DFT results

Formula  System  Theory  Result
the reaction SiCl2CH3* → SiClCH3* + Cl* on Si/Ti-terminated C54-TiSi2(131) (axes a < b < c)  -  rev-vdW-DF2  Si-Cl distance in the transition state (breaking bond) 2.76 Å; magnitude of the transition state's imaginary frequency (rigid slab) 109 cm-1; net Bader charge on the adsorbate in the transition state -0.85 e; zero-point correction to the forward barrier -0.02 eV
second intermediate in the aqueous cleavage of the Ge-Ge bond of Ge(OGeH3)2(GeH3)-GeH3 (a cluster model of germanium under its native oxide) by OH⁻  3 further explicit waters, etchant at 1 mol/L, associative path; at this point: with the bond broken and a new group on the center  B3LYP-D4/C-PCM  Ge-Ge distance (bond to the leaving group) 4.129 Å